BEEF-vdW on rev-vdW-DF2 geometries run on pristine (111) facet of Ni, ordered monolayer of the alkyne C12H5F17 (R-C≡CH → RCC* + ½ H2, R = 1H,1H,2H,2H-perfluorodecyl), surface density 3.21 molecules per nm², 1 in each cell (remark: this kind of calculation missed its lab check; such changes were mostly too negative) finished: change in work function on coating = 0.06 eV